Calculated properties

Compound & Symmetry & Method & Result \\
\hline
monoclinic Y$_{2}$Fe$_{2}$Al$_{2}$C & C2/m, #12 & DFT (r2SCAN) & mean combined spin moment of each Fe atom and the polarization it induces 2.15 Bohr magnetons \\
monoclinic RbTlTcBr$_{6}$ & C2/c, #15 & r2SCAN+rVV10 & mean combined spin moment of each Tc atom and the polarization it induces 3 Bohr magnetons \\
monoclinic CaEu(OH)$_{2}$I$_{2}$ & Cm, #8 & r2SCAN+U & mean combined spin moment of each Eu atom and the polarization it induces 6.99 Bohr magnetons \\
triclinic La$_{4}$Co$_{3}$FeO$_{12}$ & P$\bar{1}$, #2 & r2SCAN+U & mean combined spin moment of each Fe atom and the polarization it induces 5 Bohr magnetons \\